Computed values

According to rev-vdW-DF2, an ordered monolayer of the carboxylic acid C12H25NO2 (R-COOH → RCOO* + ½ H2, R = 11-aminoundecyl) on unmodified tantalum (110) (packing density 4.35 molecules/nm², 1 per supercell) (remark: not checked against measurements; a carboxylate has bent over, and binds through its carbon too) has a SAM formation energy per molecule vs the unfunctionalized surface and gas-phase precursor (negative if exothermic) of -4.25 eV and an area-normalized reaction energy with respect to the uncoated substrate and the vapor (negative values favorable) of -18.5 eV/nm².